First-principles data

When Hf2PdZn3 [P6/mmm] is calculated with DFT (r2SCAN), the enthalpy of formation is -0.39 eV atom⁻¹.
We ran DFT (r2SCAN) on Sc6SbAs2Te3 [#12] and found that its enthalpy of formation is -1.41 eV atom⁻¹.
When AuSbSe [#7] is calculated with r2SCAN+rVV10, the enthalpy of formation is -0.12 eV atom⁻¹.
We ran DFT (r2SCAN) on AgGd5S8 [#82] and found that its enthalpy of formation is -2.09 eV atom⁻¹.
When BiLaBa2O6 [#225] is calculated with DFT (r2SCAN), the enthalpy of formation is -2.57 eV atom⁻¹.
When RhTe5 [#65] is calculated with r2SCAN+rVV10, the enthalpy of formation is -0.12 eV atom⁻¹.
When CrTa14Ti [#65] is calculated with DFT (r2SCAN), the enthalpy of formation is 0.05 eV atom⁻¹.
When Sm(BH4)3 [Fm-3c] is calculated with DFT (r2SCAN), the enthalpy of formation is -0.33 eV atom⁻¹.
We ran DFT (r2SCAN) on PdIrB [#11] and found that its enthalpy of formation is -0.28 eV atom⁻¹.
When Y2Rh4ZnGe3 [P-4m2] is calculated with DFT (r2SCAN), the enthalpy of formation is -0.88 eV atom⁻¹.
When Zn11IrY [#12] is calculated with DFT (r2SCAN), the enthalpy of formation is -0.27 eV atom⁻¹.
We ran r2SCAN+U on Mn4Sr3BaO12 [#187] and found that its enthalpy of formation is -2.53 eV atom⁻¹.
When U2PaRb2S6 [#12] is calculated with r2SCAN+rVV10, the enthalpy of formation is -1.80 eV atom⁻¹.
When AlMgCu2S4 [#121] is calculated with DFT (r2SCAN), the enthalpy of formation is -0.94 eV atom⁻¹.
When Zn2LiKCl6 [#15] is calculated with r2SCAN+rVV10, the enthalpy of formation is -1.71 eV atom⁻¹.
When La2HCl3 [#12] is calculated with r2SCAN+rVV10, the enthalpy of formation is -2.08 eV atom⁻¹.
We ran DFT (r2SCAN) on Ti3RhSr4O12 [#12] and found that its enthalpy of formation is -3.06 eV atom⁻¹.
We ran DFT (r2SCAN) on Pd2Mg5La [#71] and found that its enthalpy of formation is -0.46 eV atom⁻¹.
We ran DFT (r2SCAN) on Na2LiScF6 [P21/c] and found that its enthalpy of formation is -3.54 eV atom⁻¹.
When AlNi5Sc4 [#123] is calculated with DFT (r2SCAN), the enthalpy of formation is -0.48 eV atom⁻¹.
When Rb3GdO3 [C2/m] is calculated with r2SCAN+rVV10, the enthalpy of formation is -2.07 eV atom⁻¹.
We ran DFT (r2SCAN) on Nb2BC [#63] and found that its enthalpy of formation is -0.73 eV atom⁻¹.
When Sn3Rh2Ti3 [#189] is calculated with DFT (r2SCAN), the enthalpy of formation is -0.54 eV atom⁻¹.
When Ti3Nb3Ge2Si [P-62m] is calculated with DFT (r2SCAN), the enthalpy of formation is -0.66 eV atom⁻¹.